First-principles data

With G0W0@ωB97X-D3(BJ)//ωB97X-D3(BJ), we obtain for gaseous MoMeF3 (name: trifluoro(methyl)molybdenum) (remark: not checked against measurements) a binding energy of occupied level 13, counted from the highest, with levels of like energy grouped of 36.8 eV.
Calculations on gaseous FeCp(OH) (name: (cyclopentadienyl)(hydroxo)iron) with G0W0@ωB97X-D3(BJ)//ωB97X-D3(BJ) (remark: not checked against measurements) yield a binding energy of occupied level 13, counted from the highest, with levels of like energy grouped of 13.3 eV, a binding energy of occupied level 14, counted from the highest, with levels of like energy grouped of 13.7 eV, a binding energy of occupied level 15, counted from the highest, with levels of like energy grouped of 14.0 eV, a binding energy of occupied level 16, counted from the highest, with levels of like energy grouped of 14.0 eV, a binding energy of occupied level 17, counted from the highest, with levels of like energy grouped of 14.1 eV and a binding energy of occupied level 18, counted from the highest, with levels of like energy grouped of 15.5 eV.
With G0W0@ωB97X-D3(BJ)//ωB97X-D3(BJ), we obtain for gaseous ZrCp2Cl2 (name: dichlorobis(cyclopentadienyl)zirconium) (remark: not checked against measurements) a binding energy of occupied level 13, counted from the highest, with levels of like energy grouped of 23.0 eV, a binding energy of occupied level 14, counted from the highest, with levels of like energy grouped of 23.1 eV, a binding energy of occupied level 15, counted from the highest, with levels of like energy grouped of 27.4 eV and a binding energy of occupied level 16, counted from the highest, with levels of like energy grouped of 37.0 eV.
With G0W0@ωB97X-D3(BJ)//ωB97X-D3(BJ), we obtain for gaseous MoF3Cl (name: chlorotrifluoromolybdenum) (remark: not checked against measurements) a binding energy of occupied level 13, counted from the highest, with levels of like energy grouped of 37.0 eV.
Calculations on gaseous AuBr3 (name: gold tribromide) with G0W0@ωB97X-D3(BJ)//ωB97X-D3(BJ) (remark: not checked against measurements) yield a binding energy of occupied level 13, counted from the highest, with levels of like energy grouped of 24.0 eV and a binding energy of occupied level 14, counted from the highest, with levels of like energy grouped of 25.0 eV.
Calculations on gaseous GeH3(NHtBu) (name: (tert-butylamino)germane) with G0W0@ωB97X-D3(BJ)//ωB97X-D3(BJ) yield a binding energy of occupied level 13, counted from the highest, with levels of like energy grouped of 17.9 eV and a binding energy of occupied level 14, counted from the highest, with levels of like energy grouped of 18.9 eV.
With G0W0@ωB97X-D3(BJ)//ωB97X-D3(BJ), we obtain for gaseous BCl(OiPr) (name: chloro(isopropoxo)boron) (remark: not checked against measurements) a binding energy of occupied level 13, counted from the highest, with levels of like energy grouped of 15.7 eV, a binding energy of occupied level 14, counted from the highest, with levels of like energy grouped of 16.3 eV, a binding energy of occupied level 15, counted from the highest, with levels of like energy grouped of 18.4 eV, a binding energy of occupied level 16, counted from the highest, with levels of like energy grouped of 20.5 eV, a binding energy of occupied level 17, counted from the highest, with levels of like energy grouped of 23.1 eV and a binding energy of occupied level 18, counted from the highest, with levels of like energy grouped of 25.4 eV.
Calculations on gaseous InMe(SH) (name: methyl(sulfanyl)indium) with G0W0@ωB97X-D3(BJ)//ωB97X-D3(BJ) (remark: not checked against measurements) yield a binding energy of occupied level 13, counted from the highest, with levels of like energy grouped of 24.5 eV and a binding energy of occupied level 14, counted from the highest, with levels of like energy grouped of 24.5 eV.
Calculations on gaseous BMe3(thf) (name: trimethyl(tetrahydrofuran)boron) with G0W0@ωB97X-D3(BJ)//ωB97X-D3(BJ) yield a binding energy of occupied level 13, counted from the highest, with levels of like energy grouped of 15.7 eV, a binding energy of occupied level 14, counted from the highest, with levels of like energy grouped of 15.8 eV, a binding energy of occupied level 15, counted from the highest, with levels of like energy grouped of 17.7 eV and a binding energy of occupied level 16, counted from the highest, with levels of like energy grouped of 18.0 eV.
With G0W0@ωB97X-D3(BJ)//ωB97X-D3(BJ), we obtain for gaseous Ir(MeCp) (name: (methylcyclopentadienyl)iridium) (remark: not checked against measurements) a binding energy of occupied level 13, counted from the highest, with levels of like energy grouped of 13.9 eV, a binding energy of occupied level 14, counted from the highest, with levels of like energy grouped of 14.1 eV, a binding energy of occupied level 15, counted from the highest, with levels of like energy grouped of 14.6 eV, a binding energy of occupied level 16, counted from the highest, with levels of like energy grouped of 14.7 eV, a binding energy of occupied level 17, counted from the highest, with levels of like energy grouped of 16.9 eV and a binding energy of occupied level 18, counted from the highest, with levels of like energy grouped of 17.7 eV.
Calculations on gaseous IrHCl2 (name: dichlorohydridoiridium) with G0W0@ωB97X-D3(BJ)//ωB97X-D3(BJ) (remark: not checked against measurements) yield a binding energy of occupied level 13, counted from the highest, with levels of like energy grouped of 14.5 eV, a binding energy of occupied level 14, counted from the highest, with levels of like energy grouped of 15.2 eV, a binding energy of occupied level 15, counted from the highest, with levels of like energy grouped of 15.7 eV, a binding energy of occupied level 16, counted from the highest, with levels of like energy grouped of 24.9 eV and a binding energy of occupied level 17, counted from the highest, with levels of like energy grouped of 25.6 eV.
With G0W0@ωB97X-D3(BJ)//ωB97X-D3(BJ), we obtain for gaseous WOF4 (name: tetrafluorooxotungsten) (remark: not checked against measurements) a binding energy of occupied level 13, counted from the highest, with levels of like energy grouped of 37.8 eV.
With G0W0@ωB97X-D3(BJ)//ωB97X-D3(BJ), we obtain for gaseous Si(CF3)F2 (name: difluoro(trifluoromethyl)silicon) (remark: not checked against measurements) a binding energy of occupied level 13, counted from the highest, with levels of like energy grouped of 21.0 eV, a binding energy of occupied level 14, counted from the highest, with levels of like energy grouped of 24.0 eV, a binding energy of occupied level 15, counted from the highest, with levels of like energy grouped of 38.4 eV and a binding energy of occupied level 16, counted from the highest, with levels of like energy grouped of 40.9 eV.
With G0W0@ωB97X-D3(BJ)//ωB97X-D3(BJ), we obtain for gaseous Nb(iPr)F4 (name: tetrafluoro(isopropyl)niobium) (remark: not checked against measurements) a binding energy of occupied level 13, counted from the highest, with levels of like energy grouped of 16.7 eV, a binding energy of occupied level 14, counted from the highest, with levels of like energy grouped of 16.8 eV, a binding energy of occupied level 15, counted from the highest, with levels of like energy grouped of 17.3 eV, a binding energy of occupied level 16, counted from the highest, with levels of like energy grouped of 19.8 eV, a binding energy of occupied level 17, counted from the highest, with levels of like energy grouped of 23.0 eV and a binding energy of occupied level 18, counted from the highest, with levels of like energy grouped of 25.4 eV.
Calculations on gaseous ScCl3(NMe3) (name: trichloro(trimethylamine)scandium) with G0W0@ωB97X-D3(BJ)//ωB97X-D3(BJ) (remark: not checked against measurements) yield a binding energy of occupied level 13, counted from the highest, with levels of like energy grouped of 23.7 eV, a binding energy of occupied level 14, counted from the highest, with levels of like energy grouped of 24.3 eV, a binding energy of occupied level 15, counted from the highest, with levels of like energy grouped of 30.3 eV and a binding energy of occupied level 16, counted from the highest, with levels of like energy grouped of 39.5 eV.
With G0W0@ωB97X-D3(BJ)//ωB97X-D3(BJ), we obtain for gaseous Hf(MeCp)Me (name: methyl(methylcyclopentadienyl)hafnium) (remark: not checked against measurements; spin-contaminated) a binding energy of occupied level 13, counted from the highest, with levels of like energy grouped of 18.2 eV, a binding energy of occupied level 14, counted from the highest, with levels of like energy grouped of 20.7 eV, a binding energy of occupied level 15, counted from the highest, with levels of like energy grouped of 21.6 eV, a binding energy of occupied level 16, counted from the highest, with levels of like energy grouped of 22.6 eV, a binding energy of occupied level 17, counted from the highest, with levels of like energy grouped of 24.0 eV and a binding energy of occupied level 18, counted from the highest, with levels of like energy grouped of 27.1 eV.